{"compound": "FeCo₁₀B₃", "space_group": "Fm-3m", "system": "single copper impurity atom", "method": "r2SCAN", "heat of solution of Cu [eV]": 0.47, "heat of solution of Cu at saturation [eV]": 0.47, "change of volume by one atom of Cu [Å³]": 1.0, "excess of the heat at saturation over that from the element [eV]": 0.00}
{"compound": "Zr₅W", "space_group": "P-6m2", "method": "r2SCAN+rVV10", "net moment [μB/atom]": 0.0}
{"compound": "Fe₃Al₂Si₄ (110)", "space_group": "Cmcm", "system": "spin polarisation off", "method": "r2SCAN", "surface energy [J/m2]": 1.9}
{"compound": "Ni₂₀Ga₃B₆", "space_group": "Fm-3m", "method": "r2SCAN", "shear modulus [GPa]": 90, "Young's modulus [GPa]": 239}
{"compound": "Bi4MnFe3O12", "space_group": "P1", "method": "HSE06", "calculated band gap [eV]": 2.6}
{"compound": "SrCa₇Ta₁₂O₃₈", "space_group": "R3", "method": "r2SCANh", "calculated band gap with spin-orbit coupling [eV]": 4.20, "density [g/cm³]": 6.54, "energy above competing phases [meV/atom]": 115}
{"compound": "Pd₃Se", "space_group": "Cmcm", "method": "r2SCAN", "shear modulus [GPa]": 30, "Young's modulus [GPa]": 81}
{"compound": "In₈As₇P (110)", "space_group": "F-43m", "method": "r2SCAN", "adsorption energy of whole CH4 in r2SCAN [eV]": -0.10}
{"compound": "CdIn2S4", "space_group": "Fd-3m", "system": "(100) surface", "method": "band alignment (HSE06, as a correction to r2SCAN+rVV10)", "remark": "about 0.3 eV less on a face of like energy", "limiting barrier from InP by HSE06 [eV]": -0.30, "barrier for electrons from InP by HSE06 at the most stable face [eV]": -0.30}
{"compound": "CaSn₃S₄", "space_group": "Cm", "method": "r2SCAN+rVV10", "calculated band gap [eV]": 1.3}
{"compound": "ZnIn₃AsSe₄", "space_group": "P1", "method": "r2SCAN+rVV10", "energy of formation [eV/atom]": -0.6}
{"compound": "Sr₄Ir₆O₁₉ (100)", "space_group": "I23", "method": "r2SCAN", "adsorption energy of H by r2SCAN [eV]": -1.62, "adsorption energy of CH3 by r2SCAN [eV]": -0.38, "adsorption energy of H less that of CH3 by r2SCAN [eV]": -1.24}